an O vacancy with added 2 F near the interface of amorphous SiO2 on amorphous InGaZnO4 (model 2), 1.3 Å into the amorphous InGaZnO4 from interface 2 / DFT-r2SCAN (remark: one site in one model; a lower structure may be missing; not checked against measurements) / E_bind (>0 if bound) with respect to 2 separate F_i at 7.0 Å inside a-InGaZnO4, EF at the a-InGaZnO4 valence-band maximum 2.54 eV
a-In-Ga-Zn-O (In:Ga:Zn = 5:1:3) containing an O_i defect, mean over sites / HSE06 (relaxed in HSE06) + transition-state theory with r2SCAN prefactors (remark: a learned potential made the glass; not checked against measurements; it may sooner change its charge at most sites; a lower hop is often missed) / log10 of the lowest-barrier hop rate per second, charge 0, O-O bond passing to another pair of O, at 100 °C -6.3 / log10 of the lowest-barrier hop rate per second, charge 0, O-O bond passing to another pair of O, at 250 °C -0.8 / log10 of the lowest-barrier hop rate per second, charge 0, O-O bond passing to another pair of O, at 400 °C 2.3
initially bare GaAs(110), after adsorbing 6.7 HBr per nm², 1.35 nm² cell / r2SCAN+rVV10 (remark: a rebuilt layer, which a real surface needn't reach) / mean Bader charge before modification of surface Ga bonded to 1 Br of the added atoms 0.70 e / average Bader charge on surface Ga atoms with 1 added Br, after surface modification 0.95 e / average backbond length to As before the modification for surface Ga bound to 1 of the added Br (intact backbonds only) 2.438 Å / final mean length of surviving Ga–As back bonds at surface Ga coordinated by 1 added Br 2.433 Å
amorphous gallium-zinc oxide (1:5 Ga:Zn), O atom (bonded to 1 Ga and 3 Zn; 3.80 Å from the defect) at interstitial H (charge -1; as a hydroxyl; nearest metals Zn at 2.5 Å, Zn at 2.5 Å, Zn at 2.8 Å, Zn at 2.9 Å and Ga at 3.0 Å) / DFT-r2SCAN (remark: not checked against measurements; a learned potential made the glass; metals trap two of the electrons, and in HSE06 such forms are almost never as stable as charge +1; includes a lasting rearrangement of the glass; without the cell's charged background, about 0.2 eV higher per unit of positive charge; with the core hole its sign may differ) / initial-state O 1s binding energy relative to the average for oxygen in the defect-free film 0.75 eV / change in the atom's initial-state O 1s binding energy on introducing the defect 0.34 eV